DFT results

According to DFT-PBEsol, the (100) surface of LaCoSi3 in I4mm (6.2 Å film) has a work function of 4.0 eV. At the rev-vdW-DF2 level, the (110) surface of Ir5ZnAl4 in P4/mmm (8.4 Å film) shows a work function of 5.4 eV.